{"compound": "hexagonal potassium hexafluoromanganate(IV)", "method": "r2SCAN+U", "rigidity modulus [GPa]": 15, "E [GPa]": 39}
{"compound": "(01-15) Ti2LuB4C surface", "space_group": "R-3m", "method": "r²SCAN", "surface energy [J/m²]": 2.8}
{"compound": "AcAs", "space_group": "Fm-3m", "system": "temperature: 900, bands: hse06, carriers: electrons, doping: 19", "method": "AMSET without the carriers' screening of phonons (r2SCAN's bands fitted to HSE06's, with spin-orbit coupling)", "Seebeck coefficient calculated with AMSET at 900 K and an electron concentration of 10¹⁹ cm⁻³ [μV/K]": -164, "AMSET power factor at 900 K and optimal electron doping [μW/(cm K²)]": 23.4, "AMSET-calculated best-axis power factor (PF) at 900 K, maximized over electron concentration [μW/(cm K²)]": 23.4, "n-type power factor anisotropy at 900 K (AMSET, best-axis peak over worst-axis value at the same doping)": 1.0, "peak n-type ZT at 900 K with an assumed lattice thermal conductivity": 0.80}
{"compound": "Sr2CeHfO6", "space_group": "P21/c", "method": "HSE06", "calculated E_gap [eV]": 4.3}